| formula | symmetry | system | observed | method | remark | computed maximum bandgap in the neighbourhood of the Fermi energy [eV] | computed electronic gap between occupied and empty levels [eV] |
|---|---|---|---|---|---|---|---|
| 15R-ZnS | - | point defect Sb_Zn (site 2 of 5), 5% Sb substitution | undoped ZnS (phase not stated): band gap 3.68 eV (300 K) | r2SCAN0 | doubtful: the run may have ended in a false, metastable or unconverged electronic or spin state | 1.551 | 0.000 |
| ordered W0.25Mo0.75SeTe | Pmm2, No. 25 | - | - | TASK | - | 1.056 | 1.056 |
| Ca4LaB3O10 | Cm, No. 8 | - | - | HSE06 hybrid DFT | - | 6.012 | 6.012 |
| InGa4Al3Se8 | P3m1 | neutral In-on-Ga antisite (site 1 of 4), 64-atom cell | - | DD-RSH-CAM | - | 2.127 | 2.127 |
| ordered Cd0.5Hg0.25Zn0.25Se | Amm2, No. 38 | - | - | HSE06 hybrid DFT | - | 1.060 | 1.060 |
| Hf3S3Se2Te | - | point defect S_Se⁰ (site 1 of 2) in a sheet, 27-site supercell | - | HSE06 hybrid DFT | - | 0.804 | 0.804 |
| Cd3Zn4Se7 | R3, No. 146 | point defect V_Se⁰ (next to 2 Cd and 2 Zn), 28-site supercell | - | HSE06 hybrid DFT | - | 2.027 | 2.027 |
| K2Se5 | C2/m | neutral Se vacancy (4-fold site), 28-atom cell | - | HSE06 hybrid DFT | - | 1.175 | 0.000 |